Calculated properties

HSE run on cubic Rb₂CsAs [Fm3̄m], lattice parameters set to CsK₂As values finished: computed energy band gap = 1.66 eV
GGA-PBEsol run on trigonal Nb₂YKCs₂O₈ [P3m1] finished: computed energy band gap = 4.36 eV
HSE run on YZrInAl [P4mm] finished: computed energy band gap = 0.00 eV
DD-r2SCANH run on cubic PtTiSi [F4̄3m] finished: computed energy band gap = 1.41 eV
RS-DDH run on hexagonal Li3P [P63/mmc] finished: computed energy band gap = 1.45 eV
B1WC run on rhombohedral Sn₃AsO₄F₃ [R3] finished: computed energy band gap = 4.69 eV
HSE run on Sc2In2Ga3N7 [R3m] finished: computed energy band gap = 1.93 eV
HSE03 run on cubic TiNH [F4̄3m], sheared by +4.5% between the [001] and [110] axes finished: computed energy band gap = 1.12 eV
N12-SX run on tetragonal Pt₂RhTa [P4/mmm] finished: computed energy band gap = 0.00 eV
MN15 run on KNa2P [Fm-3m] finished: computed energy band gap = 2.71 eV
DFT-LDA run on triclinic AuSeBr [P1̄] finished: computed energy band gap = 0.37 eV
HSE run on ZrTi2Pt3Si3 [P3m1], +2% biaxial strain in the (0001) plane finished: computed energy band gap = 1.58 eV